Computed values

When the Mg-P pair (MgSi–PC) in 4H-SiC (on the quasi-cubic site of C and the quasi-cubic site of Si, net spin 1 μB at charge 0 and 0 μB at charge -1) is calculated with HISS + one-dimensional multiphonon theory with HSE06 coupling (remark: from an extrapolated curve; such values missed their lab check badly, and real capture can be far faster), the direct non-radiative multiphonon capture cross-section for holes at room temperature, defect initially in charge state -1 is 6e-15 cm².